Simulation summary

r²SCAN predicts that GaAl5N5Sb (space group P3m1, #156) has a ΔE_f of -1.11 eV per atom.
r²SCAN predicts that Y3MoO6 (space group R-3) (remark: doubtful) has a directional harmonic mean hole mass ⟨1/m_h*⟩⁻¹ of 4.630 m_e.
optPBE-vdW gives Ag2HgGeTe4 (space group I-42m, #121) (+1.5% biaxial strain parallel to (100)) a strain energy per atom of 1.495 meV per atom and a mean in-plane stress (negative in compression) of 0.483 GPa.
HSE gives Ga4P3As (space group R-3m, #166) a ΔE_f of -0.02 eV per atom.
vdW-DF3-opt1 predicts that Sr4ZnCd (space group Cmmm, #65) has a DOS within ~0.4 eV of E_F of 0.858 states/eV per atom.
SCAN predicts that ZrAl2Si (space group Cmcm, #63) has a DOS within ~0.2 eV of E_F of 0.269 states/eV per atom.
HSE gives AuIrO2 (space group P63/mmc) (remark: doubtful: two programs disagree under PBEsol) a c-axis lattice parameter of 11.99 angstrom.
Measurements on CuGaS2 (chalcopyrite, I-42d) find a bulk modulus of 94 GPa. GGA-PBEsol predicts that copper gallium sulfide (space group R-3m, #166) has a bulk modulus B of 77 GPa.
SCAN+rVV10 predicts that W2SnS3Se3 (space group Cm) (remark: doubtful) has an electron effective mass m* of 0.50 m_e.
PET-OMAD-S (machine-learned potential) gives CaMgSe2 (space group P-4m2, #115) a volume per atom of 30.1 A^3/atom.
Measurements on unstrained CdSe (sphalerite, F-43m) find a band gap of 1.7 eV (300 K, direct). M08-HX predicts that zinc-blende CdSe (space group F-43m) (+2% uniaxial strain along [110], other dimensions held) has a calculated minimum direct band gap of 3.658 eV.
HSE gives Al2In2P3Sb (space group Pmm2, #25) an average distance from Al to its 4 nearest neighbors of 2.467 angstrom.
DFT-LDA gives HgPb3Se3Te (space group R3m, #160) a calculated E_g of 0.48 eV.
HSE12s gives Na2TlPSe4 (space group I-42m, #121) (at 4 GPa) (remark: without LO-TO splitting) a top zone-centre optical mode of 458 1/cm.
r²SCAN predicts that Al4P3As (space group P-4m2, #115) (ε_[100] = +0.8%, uniaxial) has a volume per atom of 21.1 A^3/atom.
GGA-PBEsol gives cesium lead chloride (space group I4/mcm, #140) (remark: without LO-TO splitting) a top zone-centre optical mode of 247 1/cm.